{"formula": "decomposition of adsorbed Ru(PF3)2 to adsorbed Ru(PF3) and adsorbed PF3 on the Ru(0001) surface", "xc": "harmonic transition-state theory on RPBE//rev-vdW-DF2", "remark": "a bond is so stretched that an adsorbate may be little more than its pieces; a ligand is bound by another atom than usual; an earlier saddle may be higher", "log10(k_rev/s⁻¹) at 300 °C, per site at unit coverages": 5.3}
{"formula": "SiHOCH(CH3)2* dissociation into SiOCH(CH3)2* and H* on the Si-terminated C49-TiSi2(021) surface (a < c < b)", "xc": "harmonic transition-state theory on RPBE//rev-vdW-DF2", "log10(k_rev/s⁻¹) at 300 °C, per site at unit coverages": 3.2}
{"formula": "MoO2Br2* dissociation to MoO2Br* + Br* on O/Mo(110) with 10.7 O atoms/nm²", "case": "simulation cell of 1.12 nm² in the surface plane", "xc": "harmonic transition-state theory on RPBE//rev-vdW-DF2", "remark": "the layer rearranges into a higher form than its reference, and a lower one may exist; the layer has a lower arrangement that the search missed; the barrier may be too high, as the path starts above the reactants' lowest state", "log10(k_rev/s⁻¹) at 300 °C, per site at unit coverages": 1.4}
{"formula": "formation of Mo(NH)(CO)2* and H* from Mo(NH2)(CO)2* on the Mo/N-terminated β-Mo2N(001) slab", "xc": "harmonic transition-state theory on RPBE//rev-vdW-DF2", "log10(k_rev/s⁻¹) at 300 °C, per site at unit coverages": -1.7}
{"formula": "IrH(CO)4* + O* → IrH(CO)3* + CO2* on Ir(111)", "xc": "harmonic transition-state theory on rev-vdW-DF2", "remark": "this method missed its lab check on barriers; only an estimate, as no saddle converged; a reactant or product has no intact minimum", "log10(k_rev/s⁻¹) at 300 °C, per site at unit coverages": 6.5}
{"formula": "loss of one H atom from adsorbed CH3N(C)CH2CH2N(CH)CH3 to the Al/Co-terminated CoAl(110) surface, leaving CH3N(C)CH2CH2N(C)CH3* and H*", "xc": "harmonic transition-state theory on RPBE//rev-vdW-DF2", "remark": "no saddle was found on the path", "log10(k_rev/s⁻¹) at 300 °C, per site at unit coverages": 2.8}
{"formula": "dissociation of PH2* into PH* and H* on Si-terminated hexagonal MoSi2(10-11)", "xc": "harmonic transition-state theory on RPBE//rev-vdW-DF2", "remark": "the saddle is mainly another motion than the bond's breaking", "log10(k_rev/s⁻¹) at 300 °C, per site at unit coverages": 7.3}
{"formula": "the reaction Zn(C2H5)2* → Zn(C2H5)* + C2H5* on Rh(111)", "xc": "harmonic transition-state theory on rev-vdW-DF2", "remark": "this method missed its lab check on barriers; it probably has a faster way to split; no saddle, as the path falls straight to the products; a reactant or product has no intact minimum", "log10(k_rev/s⁻¹) at 300 °C, per site at unit coverages": 3.7}
{"formula": "O atom transfer from adsorbed WOF2 to the Si-terminated (112) surface of tetragonal WSi2, leaving WF2*", "xc": "harmonic transition-state theory on optB88-vdW//rev-vdW-DF2", "remark": "the same calculation in rev-vdW-DF2 missed its lab check on barriers; the surface itself rearranges", "log10(k_rev/s⁻¹) at 300 °C, per site at unit coverages": 4.9}